{"formula": "a free-standing (112) film of 10 cation layers cut from tetragonal (P42/nmc) ZrO2", "case": "indexed on a 3.6 × 3.6 × 5.2 Å cell, bare", "xc": "LDA on r2SCAN+rVV10 geometries", "remark": "not checked against measurements", "surface formation energy (mean of both faces) [J/m²]": 1.83, "energy above the bulk monoclinic (P21/c) polymorph [meV per cation]": 477.9, "parent bulk phase energy with the monoclinic (P21/c) bulk set to zero [meV per cation]": 54.7, "magnitude of the vacuum potential step across the slab [eV]": 0.00}
{"formula": "a free-standing (111) film of 6 cation layers cut from monoclinic (P21/c) HfO2", "case": "bare", "xc": "r2SCAN+rVV10", "remark": "not checked against measurements", "surface formation energy (mean of both faces) [J/m²]": 1.73, "energy above the bulk monoclinic (P21/c) polymorph [meV per cation]": 437.7, "magnitude of the vacuum potential step across the slab [eV]": 0.00}